First-principles data

| Crystal | Symmetry | Theory | Remark | E_form [eV atom⁻¹] |
|---|---|---|---|---|
| In4Al4Se3S5 | Pm | DFT-LDA | doubtful: it includes the strain energy of another functional's geometry | -0.79 |
| HfPdCuGa | F-43m | PET-OMAD-S (machine-learned potential) | - | -0.52 |
| NiIn3 | P42/mnm | r²SCAN | - | -0.10 |
| ZrSnSe4 | P21/m | DFT-LDA | doubtful: it includes the strain energy of another functional's geometry | -0.84 |
| W2ReS3Se3 | Cm | r2SCAN+D3(BJ)-ATM | doubtful: it includes the strain energy of another functional's geometry | -0.62 |
| V2Pt3S3Se7 | Cm | r2SCAN+D3(BJ) | - | -0.60 |
| CuAlTeS | P-4 | PET-MAD-S 1.6+D3(BJ) (machine-learned potential) | - | -0.66 |
| CuSnSb2 | I-42d | HSE | doubtful: it includes the strain energy of another functional's geometry | 0.07 |